First-principles data

- monoclinic Na2Tl3Bi (C2/m): Meep, on r2SCAN+rVV10 wire-grid polarisation extinction ratio for 248 nm light 13.8 dB, wire-grid polarizer transmittance at 248 nm 40 %
- Heusler Fe2CrAl: Meep, on r2SCAN wire-grid polarisation extinction ratio for 248 nm light 24.1 dB, wire-grid polarizer transmittance at 248 nm 46 %
- tetragonal Ta4FeGe (P4/mcc): Meep, on r2SCAN wire-grid polarisation extinction ratio for 248 nm light 34.5 dB, wire-grid polarizer transmittance at 248 nm 45 %
- orthorhombic LiPbHoSe3 (Pnma): Meep, on r2SCAN+rVV10 with the gap of HSE06 wire-grid polarisation extinction ratio for 248 nm light 33.6 dB, wire-grid polarizer transmittance at 248 nm 47 %
- triclinic NaPTeO5 (P-1): Meep, on r2SCAN with the gap of HSE06 wire-grid polarisation extinction ratio for 248 nm light 0.4 dB, wire-grid polarizer transmittance at 248 nm 99 %
- orthorhombic Y2AlSi2 (Immm): Meep, on r2SCAN wire-grid polarisation extinction ratio for 248 nm light 28.0 dB, wire-grid polarizer transmittance at 248 nm 48 %
- orthorhombic Ag6ZnIn2 (Cmcm): Meep, on r2SCAN wire-grid polarisation extinction ratio for 248 nm light 11.6 dB, wire-grid polarizer transmittance at 248 nm 37 %
- CuAl2-type iron hemiboride: Meep, on r2SCAN wire-grid polarisation extinction ratio for 248 nm light 27.4 dB, wire-grid polarizer transmittance at 248 nm 45 %
- cubic TiW3N4 (Pm-3m): Meep, on r2SCAN wire-grid polarisation extinction ratio for 248 nm light 15.9 dB, wire-grid polarizer transmittance at 248 nm 43 %
- tetragonal Sc2Mg2Zn (I4/mmm): Meep, on r2SCAN+rVV10 wire-grid polarisation extinction ratio for 248 nm light 22.0 dB, wire-grid polarizer transmittance at 248 nm 44 %
- orthorhombic TaOsTe4 (Pmn21): Meep, on r2SCAN+rVV10 wire-grid polarisation extinction ratio for 248 nm light 34.6 dB, wire-grid polarizer transmittance at 248 nm 45 %
- orthorhombic Fe2CuGe2 (Pmma): Meep, on r2SCAN wire-grid polarisation extinction ratio for 248 nm light 30.3 dB, wire-grid polarizer transmittance at 248 nm 45 %
- tetragonal lead(II) titanate, gap: HSE06, wavelength: 248, period: 100, width: 30, height: 150: Meep, on PBEsol with the gap of HSE06 wire-grid polarisation extinction ratio for 248 nm light 24.5 dB, wire-grid polarizer transmittance at 248 nm 26 %
- NiAs-type platinum monobismuthide: Meep, on r2SCAN wire-grid polarisation extinction ratio for 248 nm light 23.6 dB, wire-grid polarizer transmittance at 248 nm 46 %
- γ-TiCu (P4/nmm): Meep, on r2SCAN wire-grid polarisation extinction ratio for 248 nm light 29.6 dB, wire-grid polarizer transmittance at 248 nm 47 %
- hexagonal Sr4Pd5As3 (P-6m2): Meep, on r2SCAN wire-grid polarisation extinction ratio for 248 nm light 19.9 dB, wire-grid polarizer transmittance at 248 nm 43 %
- monoclinic BaC2 (barium dicarbide) (C2/c): Meep, on r2SCAN with the gap of HSE06 wire-grid polarisation extinction ratio for 248 nm light 6.3 dB, wire-grid polarizer transmittance at 248 nm 78 %
- tetragonal MgZr4N5 (I4/m): Meep, on r2SCAN wire-grid polarisation extinction ratio for 248 nm light 21.3 dB, wire-grid polarizer transmittance at 248 nm 52 %
- hexagonal NaLi3Sr2Cd12 (P-6m2): Meep, on r2SCAN wire-grid polarisation extinction ratio for 248 nm light 10.5 dB, wire-grid polarizer transmittance at 248 nm 39 %
- rhombohedral Ba2Ni2I (R-3m): Meep, on r2SCAN wire-grid polarisation extinction ratio for 248 nm light 13.9 dB, wire-grid polarizer transmittance at 248 nm 51 %
- cubic VCo (Fd-3m): Meep, on r2SCAN wire-grid polarisation extinction ratio for 248 nm light 27.4 dB, wire-grid polarizer transmittance at 248 nm 57 %
- orthorhombic Cd4Se3S (Pmn21): Meep, on r2SCAN+rVV10 with the gap of HSE06 wire-grid polarisation extinction ratio for 248 nm light 37.8 dB, wire-grid polarizer transmittance at 248 nm 41 %
- rhombohedral CaMg3Bi3 (R3c): Meep, on r2SCAN wire-grid polarisation extinction ratio for 248 nm light 22.5 dB, wire-grid polarizer transmittance at 248 nm 49 %
- triclinic Ca8Fe5Al3O20 (P1): Meep, on r2SCAN+U with the gap of HSE06 wire-grid polarisation extinction ratio for 248 nm light 11.6 dB, wire-grid polarizer transmittance at 248 nm 65 %